a Zr₃NbN₄(112̄0) slab in R3̄m, no. 166 (8.0 Å film) was studied in r²SCAN+rVV10, where its surface formation energy equals 3.0 J/m2. Within PET-MAD-S 1.6 (machine-learned potential), the (110) surface of Pt4Pd5Zn in Pmmm (6.7 Å film) is found to have a surface formation energy of 1.6 J/m2. The (0001) surface of Cr2Mn in P-3m1 (12.2 Å film) was studied in MEAM (force field), where its surface formation energy equals 2.0 J/m2. The (100) surface of MoNi2Si2 in P4/mbm (6.7 Å film) was studied in r²SCAN, where its surface formation energy equals 2.3 J/m2. Within PBEsol, a BaCaCu₂Si₂(112̄0) slab in P3̄m1, no. 164 (6.1 Å film) is found to have a surface formation energy of 1.0 J/m2. Within r²SCAN, a RuAl₂(101) slab in I4/mmm, no. 139 (8.8 Å film) is found to have a surface formation energy of 2.5 J/m2. The (100) surface of PtTe5 in P2/m (5.1 Å film) was studied in r²SCAN, where its surface formation energy equals 0.3 J/m2. a Ba₆NiCu(101̄0) slab in P3̄1c, no. 163 (13.2 Å film) was studied in BLYP (remark: doubtful: it includes the strain energy of another functional's geometry), where its surface formation energy equals 0.4 J/m2. a CaAs₂(010) slab in P2₁/m, no. 11 (9.4 Å film) was studied in r²SCAN, where its surface formation energy equals 0.7 J/m2. Within optB88-vdW, the (10-10) surface of Ca6Pd2Ge in P-62m (6.7 Å film) (remark: doubtful: it includes the strain energy of another functional's geometry) is found to have a surface formation energy of 0.7 J/m2. Within r²SCAN, a ThIrBi(110) slab in F4̄3m, no. 216 (7.2 Å film) is found to have a surface formation energy of 1.1 J/m2. Within PBEsol, a CuBSSe(010) slab in Cc, no. 9 (14.4 Å film) is found to have a surface formation energy of 0.4 J/m2.